DFT results

tungsten trioxide (WO3) in Pbcn, W 4f7/2 core level
functional: DFT-HSE06
EB referred to the valence-band maximum (VBM): 32.51 eV

CdMg2S3 in Fdd2, Mg 2p core level, reference: magnesium, in space group 194
functional: DFT-r2SCAN
EB referred to the valence-band maximum (VBM): 48.91 eV
core-level shift: -0.59 eV
initial-state BE shift: -2.16 eV
final-state screening contribution to the chemical shift: 1.57 eV